DFT results

| crystal | space group | system | functional | density of electronic states g(E) within roughly 0.2 eV on either side of the Fermi level [states/eV per atom] |
|---|---|---|---|---|
| orthorhombic Ni₄As₃Bi | Pmm2 | -1.5% uniaxial strain along [100], other dimensions held | DFT-r2SCAN | 0.547 |